PBEsol on r²SCAN geometries run on Ta atom occupying an Nb site in amorphous Ni60Nb40, averaged over the different sites (remark: not checked against measurements; a learned potential made the glass; only 2 sites gave a value; sites were chosen for an easy hop of the host's atom) finished: binding energy to a neighbouring Nb vacancy (positive if they attract) = 0.00 eV, barrier to hop into a neighbouring Nb vacancy = 0.97 eV